DFT results

According to TASK, AgTlSe2O8 in C2/m has an electron effective mass of 0.53 electron masses. According to optB88-vdW, GePt3Si2Zr3 in Imm2, no. 44 (remark: doubtful) has an electron effective mass of 1.15 electron masses. According to GGA-PBEsol, aluminium orthovanadate in Cmcm, no. 63 (remark: doubtful) has an electron effective mass of 2.28 electron masses. At the r2SCAN+rVV10 level, PtNi3O6 in R3 shows an electron effective mass of 2.35 electron masses. According to DFT-LDA, CdGeNa2S3Se in Cm, no. 8 has an electron effective mass of 0.46 electron masses. At the DFT-LDA level, AlBGa2N4 in P-42m, no. 111 shows an electron effective mass of 0.33 electron masses. At the TASK level, AgAsLiNa in F-43m, no. 216 shows an electron effective mass of 0.07 electron masses. According to DFT-LDA, Au2CsK2RbSb2 in Pm, no. 6 has an electron effective mass of 0.38 electron masses. At the HSE level, CdMg2SeTe2 in I-4m2 shows an electron effective mass of 0.16 electron masses. At the r²SCAN level, AlCu2GaO4 in P-6m2, no. 187 shows an electron effective mass of 0.69 electron masses. According to TASK, RbNaZn2Sb2 in P-3m1 has an electron effective mass of 0.10 electron masses. At the MVS level, AlInO3 in R3c, no. 161 shows an electron effective mass of 0.32 electron masses. At the SCAN level, InN3ScY in Imm2, no. 44 shows an electron effective mass of 0.42 electron masses. According to TM, CaGeF6 in Fm-3m has an electron effective mass of 0.67 electron masses. At the optB88-vdW level, Sr2ScNbO6 in Fm-3m shows an electron effective mass of 0.59 electron masses. At the LMBJ level, In6AsP3Sb2 in P1 shows an electron effective mass of 0.06 electron masses. At the GGA-PBEsol level, AlHPRb in P63mc, no. 186 shows an electron effective mass of 0.43 electron masses. At the r²SCAN level, S2SeTe3Zn6 in P3m1, no. 156 shows an electron effective mass of 0.15 electron masses. According to r2SCAN-L, AsBa2O6Sb in Fm-3m, no. 225 has an electron effective mass of 0.25 electron masses. According to r²SCAN, AsSbSc2Se6 in Pm, no. 6 (remark: doubtful) has an electron effective mass of 0.80 electron masses. According to r²SCAN, Ba4O12PbZr3 in Im-3m, no. 229 has an electron effective mass of 0.38 electron masses. According to AM05, BiK2Te4Y in P2/m, no. 10 (remark: doubtful) has an electron effective mass of 0.22 electron masses. At the HSE level, YAlO2S in P4mm shows an electron effective mass of 0.44 electron masses. According to mBEEF, AgCsTe2Zn in I-4m2, no. 119 has an electron effective mass of 0.24 electron masses. At the r2SCAN+D3(BJ) level, RbTaSCl4 in C2 shows an electron effective mass of 1.64 electron masses. At the DFT-LDA level, CaH6IrLi in F-43m, no. 216 shows an electron effective mass of 0.48 electron masses. At the DFT-LDA level, F6HfLiTl in P312, no. 149 shows an electron effective mass of 0.95 electron masses. According to vdW-DF-cx, Au3S4TiTl in P-43m, no. 215 has an electron effective mass of 0.36 electron masses. According to GGA-PBEsol, CaSiF6 in Fm-3m has an electron effective mass of 0.62 electron masses. At the GGA-PBEsol level, AgScSe2 in P3m1, no. 156 shows an electron effective mass of 0.77 electron masses. At the HISS level, HgPb2S5Sn2 in R-3m, no. 166 shows an electron effective mass of 0.20 electron masses. At the DFT-LDA level, AgBrCl3Ga in P1, no. 1 shows an electron effective mass of 0.38 electron masses.